Calculated properties

Task: estimate the RPBE ΔSCF on r²SCAN+rVV10 geometries result for an O atom (bonded to C and Si; O-C 1.47 Å, O-Si 1.66 Å) of intact adsorbed Si(OEt)4 on bare Al(111) (coverage 0.91 per nm²) (remark: its lab check passed, but had no case like this; the hole is probably overscreened in this small cell).
Answer: BE(O 1s) relative to the Fermi edge with single-line experimental calibration 533.45 eV